clean copper (111) versus OH-terminated amorphous HfO2 (6.7 OH/nm²), initial uptake of (cyclopentadienyl)tris(dimethylamido)hafnium after the inhibitor diethyl sulfide (100 Pa; a full layer wherever it stays), at 10 Pa precursor
functional: transition-state theory on optB88-vdW//r²SCAN+rVV10 (no better than guessing on published processes)
remark: r2SCAN+rVV10 missed its lab check on sticking probabilities; first steps on ideal surfaces, not a film's selectivity; one patch of a glass that a learned potential made; this approach missed its lab check on selectivity; uptake on Cu(111) is rough
log10 of the uptake rate on Cu(111) over that on HfO2 (150 °C): -0.1
log10 of the uptake rate on Cu(111) over that on HfO2 (250 °C): -0.8
log10 of the uptake rate on Cu(111) over that on HfO2 (350 °C): -1.6